HSE06-D3//r2SCAN+rVV10 gives WF<sub>6</sub> on AlN(10-10) with every top Al capped by one NH<sub>2</sub> and every top N capped by one H (associative (non-dissociative) adsorption at 1.08 nm⁻²) (remark: not checked against measurements; at best metastable, as a reacted form is lower in r2SCAN+rVV10; a bond of the surface opens) a binding energy to the surface (negative if bound) of -1.38 eV.
r2SCAN+rVV10//rev-vdW-DF2 predicts that NO on Ru(0001) with 2.9 preadsorbed CH<sub>2</sub>CHCH<sub>2</sub> per nm² (slab cell with a surface area of 1.02 nm²) (remark: the same calculation in rev-vdW-DF2 missed its lab check on clean surfaces) has a ΔE<sub>ads</sub> (negative for stable adsorption) of -3.12 eV and an adsorption energy difference from the bare surface (positive if weaker) of -0.22 eV.
RPBE//rev-vdW-DF2 predicts that AlCl3 adsorbed on Al-terminated θ-CuAl2(001) precovered with 3.8 (Cp) per nm² (slab cell with a surface area of 1.83 nm²) (remark: the same calculation in rev-vdW-DF2 missed its lab check on clean surfaces; the surface itself rearranges; the search may have missed a lower arrangement of the layer) has a ΔE<sub>ads</sub> (negative for stable adsorption) of -0.47 eV.
HSE06-D3//r2SCAN+rVV10 predicts that Ti(OiPr)4 adsorbed on fluorinated bixbyite Y2O3(111), with 3.1 bridging F per nm² (coverage 0.52 per nm², intact) (remark: not checked against measurements) has a binding energy to the surface (negative if bound) of -3.52 eV.
r2SCAN+rVV10//rev-vdW-DF2 predicts that MoBr4 adsorbed on Si-terminated Mo3Si(110) precovered with 17.7 Si per nm² (1.35 nm² cell) (remark: the same calculation in rev-vdW-DF2 missed its lab check on clean surfaces; the surface itself rearranges; the search may have missed a lower arrangement of the layer) has a ΔE<sub>ads</sub> (negative for stable adsorption) of -2.45 eV.
rev-vdW-DF2 predicts that adsorbed Ni(CO)<sub>4</sub> on Al-terminated NiAl(100) (remark: this method missed its lab check; some starts fell apart, so it may be short-lived) has a ΔE<sub>ads</sub> (negative for stable adsorption) of -2.13 eV and a formation energy w.r.t. Ni(s) + CH<sub>4</sub>(g) + H<sub>2</sub>O(g) + H<sub>2</sub>(g) of 6.03 eV.
HSE06-D3//r2SCAN+rVV10 predicts that WF<sub>6</sub> on the fully Ge–H terminated Ge(111) surface (associative (non-dissociative) adsorption at 0.80 nm⁻²) (remark: not checked against measurements; the program warned about an electronic state; the gap nearly closes, so it's sensitive to the cell and method) has a binding energy to the surface (negative if bound) of -0.30 eV.
r2SCAN+rVV10//rev-vdW-DF2 predicts that CH<sub>3</sub>OH on Rh(111) with 9.9 preadsorbed F atoms per nm² (slab cell with a surface area of 1.01 nm²) (remark: the same calculation in rev-vdW-DF2 missed its lab check on clean surfaces; the slab's lower magnetic state isn't used) has a ΔE<sub>ads</sub> (negative for stable adsorption) of -1.75 eV and an adsorption energy difference from the bare surface (positive if weaker) of -0.93 eV.
RPBE//rev-vdW-DF2 gives HI adsorbed on Mo(110) precovered with 1.1 PhMe per nm² (slab cell with a surface area of 1.75 nm²) (remark: the same calculation in rev-vdW-DF2 missed its lab check on clean surfaces) a ΔE<sub>ads</sub> (negative for stable adsorption) of -0.21 eV.
rev-vdW-DF2 gives AlH<sub>2</sub>(Me-amd) on Cu(111) (Me-amd: N,N'-dimethylacetamidinate) (remark: this method missed its lab check; some starts fell apart, so it may be short-lived) a ΔE<sub>ads</sub> (negative for stable adsorption) of -1.17 eV and a formation energy w.r.t. Al(s) + CH<sub>4</sub>(g) + NH<sub>3</sub>(g) + H<sub>2</sub>(g) of 2.93 eV.
optB88-vdW//rev-vdW-DF2 gives SiCl<sub>4</sub> on the Si-terminated PtSi(011) surface (axes b < a < c) with a precoverage of 5.1 Cl per nm² (slab cell with a surface area of 1.58 nm²) (remark: the same calculation in rev-vdW-DF2 missed its lab check on clean surfaces) a ΔE<sub>ads</sub> (negative for stable adsorption) of -0.38 eV and an adsorption energy difference from the bare surface (positive if weaker) of 0.13 eV.
RPBE-D3//r2SCAN+rVV10 gives acetylacetone (enol) adsorbed on amorphous Si3N4 with 4.3 F and 4.3 NH per nm² (associative (non-dissociative) adsorption at 0.86 nm⁻²) (remark: not checked against measurements; one small patch, and a learned potential made the glass; the surface is metastable, as it has a lower form) a binding energy to the surface (negative if bound) of -0.77 eV.